Computed values

| Formula | Symmetry | System | Theory | Remark | Result |
|---|---|---|---|---|---|
| InGa2AlSb4 | Amm2 | neutral Sb vacancy (next to 1 Al, 2 Ga and 1 In), 32-atom cell, from the pure elements | OFR2 | doubtful: it includes the strain energy of another functional's geometry | formation energy 2.70 eV |
| CaGe2O5 | P-1 | Ta substituting for Ca, 1 in 4 | r2SCAN+D3(BJ) | - | substitution energy 5.30 eV |
| La2AlSi | Amm2 | - | PBEsol | - | formation energy -0.59 eV/atom |
| Fe7Si | I4/mmm | (100)-oriented surface, 9.8 Å slab | HISS | doubtful: it includes the strain energy of another functional's geometry | surface energy 1.87 J/m2 |
| In7P4AsSb2 | Cm | Te substituting for P (site 2 of 4), 1 in 12 | r2SCAN+D4 | - | theoretical gap between filled and empty levels 0.000 eV |
| Ca2MgO3 | Immm | (001)-oriented surface, 9.8 Å slab | r2SCAN+D4 | - | surface energy 1.69 J/m2 |
| YNi3Si2 | P63/mmc | - | r²SCAN | - | density of states within about 0.4 eV of the Fermi level 0.544 states/eV per atom |
| TiPd2 | I4/mmm | In at the Pd position (In(Pd)), on 1 of 18 sublattice sites | HSE06 | - | density of states within about 0.4 eV of the Fermi level 0.369 states/eV per atom |